DFT results

Compound, Space group, Case, Theory, Remark, Result, lab value
hexagonal ZrRu6Ge3Si3, P-6m2, -, GGA-PBE, -, electronic DOS in a window of about ±0.4 eV centered on the Fermi energy 0.922 states/eV per atom, -
tetragonal Mn3CoCu2Al6, P4/mmm, at p = 5 GPa, GGA-PBEsol, -, electronic DOS in a window of about ±0.4 eV centered on the Fermi energy 0.494 states/eV per atom; spin polarization P close to the Fermi level -33.26 %; maximum local spin moment 1.905 Bohr magnetons, -
trigonal TiTaAlC, P-3m1, "P-3m1 ordered phase, 0% dissimilar pairs", r²SCAN, -, electronic DOS in a window of about ±0.4 eV centered on the Fermi energy 0.296 states/eV per atom, -
cubic Ti4Co3Ni5Sn4, P-43m, -, LDA, "doubtful: the average over energy may be far from the value at the Fermi level itself, and can even change the other way", electronic DOS in a window of about ±0.4 eV centered on the Fermi energy 0.893 states/eV per atom, -
pyrite-type ruthenium dioxide, -, -, r²SCAN, -, electronic DOS in a window of about ±0.4 eV centered on the Fermi energy 0.468 states/eV per atom; modulus of rigidity (Hill average) 165.3 GPa; Hill-averaged Young's modulus 421.6 GPa; C11 509.3 GPa; C12 213.6 GPa; C44 178.1 GPa, "C44 144 GPa (cubic Pa-3, Brillouin scattering)"
monoclinic Sn7Ge3Si6, Pm, -1.5% biaxial strain parallel to (010), r²SCAN, -, electronic DOS in a window of about ±0.4 eV centered on the Fermi energy 0.117 states/eV per atom; energy relative to the unstrained structure 5.008 meV per atom; ⟨σ_∥⟩ (tension positive) -1.847 GPa, -
orthorhombic NbMoN2, Pnnm, -, rev-vdW-DF2, -, electronic DOS in a window of about ±0.4 eV centered on the Fermi energy 0.433 states/eV per atom, -
hexagonal La7Pd3, P63mc, -, LDA, -, electronic DOS in a window of about ±0.4 eV centered on the Fermi energy 1.256 states/eV per atom, -
trigonal Nb5WC3B3, P3m1, at p = 7.5 GPa, r²SCAN, -, electronic DOS in a window of about ±0.4 eV centered on the Fermi energy 0.407 states/eV per atom, -
trigonal Zr3WMo2N6, P3m1, at p = 5 GPa, r²SCAN, -, electronic DOS in a window of about ±0.4 eV centered on the Fermi energy 0.416 states/eV per atom, -
trigonal Ti3Ta3Ru4Cu2, P-3m1, +2.4% biaxial strain parallel to (0001), optB86b-vdW, "doubtful: the average over energy may be far from the value at the Fermi level itself, and can even change the other way", electronic DOS in a window of about ±0.4 eV centered on the Fermi energy 0.660 states/eV per atom, -
siegenite (CoNi2S4), -, -, GGA-PBE, -, electronic DOS in a window of about ±0.4 eV centered on the Fermi energy 0.556 states/eV per atom, -
Nb2Mo2Ge3Si5, Amm2, -, r²SCAN, -, electronic DOS in a window of about ±0.4 eV centered on the Fermi energy 0.284 states/eV per atom, -
monoclinic Hf3TiNb2N6, C2/m, [001] axis strained uniaxially by +3%, r²SCAN, -, electronic DOS in a window of about ±0.4 eV centered on the Fermi energy 0.349 states/eV per atom; energy relative to the unstrained structure 10.57 meV per atom; uniaxial normal stress (compression negative) 10.36 GPa, -
monoclinic Mo3ReS5Se3, Pm, -, GGA-PBE, -, electronic DOS in a window of about ±0.4 eV centered on the Fermi energy 0.257 states/eV per atom, -
δ-MoN, P63mc, -, r²SCAN+D3(BJ)+SOC, -, electronic DOS in a window of about ±0.4 eV centered on the Fermi energy 0.371 states/eV per atom, -
MnFe2Ni9, P4/mmm, +3% biaxial strain in the (110) plane, r²SCAN, -, electronic DOS in a window of about ±0.4 eV centered on the Fermi energy 0.552 states/eV per atom; spin polarization P close to the Fermi level -46.29 %; maximum local spin moment 3.676 Bohr magnetons, -
CSi2, P3m1, -, LDA, -, electronic DOS in a window of about ±0.4 eV centered on the Fermi energy 0.204 states/eV per atom, -
monoclinic SiGe5Sb8, Pm, -, GGA-PBEsol, -, electronic DOS in a window of about ±0.4 eV centered on the Fermi energy 0.373 states/eV per atom, -
trigonal NbW2TiSe8, P3m1, -, GGA-PBEsol, -, electronic DOS in a window of about ±0.4 eV centered on the Fermi energy 0.348 states/eV per atom, -
orthorhombic NbWMo2S8, Pmm2, -1% biaxial strain parallel to (010), r²SCAN, -, electronic DOS in a window of about ±0.4 eV centered on the Fermi energy 0.214 states/eV per atom, -
monoclinic Pt8GeSi7, Cm, +0.5% biaxial strain parallel to (010), GGA-PBE, -, electronic DOS in a window of about ±0.4 eV centered on the Fermi energy 0.265 states/eV per atom; energy relative to the unstrained structure 0.578 meV per atom; ⟨σ_∥⟩ (tension positive) 1.157 GPa, -
orthorhombic TiSiGe, Pnma, in the unit cell of TiNiGe, r²SCAN, -, electronic DOS in a window of about ±0.4 eV centered on the Fermi energy 0.358 states/eV per atom, -
trigonal CrMo7N8, P3m1, -, revPBE, -, electronic DOS in a window of about ±0.4 eV centered on the Fermi energy 0.442 states/eV per atom, -